Simulation summary

PBE+D3(BJ) run on Pt₄Se₅STe₂, free-standing 2D crystal finished: ΔE_mix vs. isostructural 2D Pt₂Se₃Te and 2D Pt₂S₃Te = -1.410 meV/atom
LDA run on Pt₄Se₃S₃Te₂, free-standing 2D crystal (remark: doubtful: it includes the strain energy of another functional's geometry) finished: ΔE_mix vs. isostructural 2D Pt₂Se₃Te and 2D Pt₂S₃Te = 2.357 meV/atom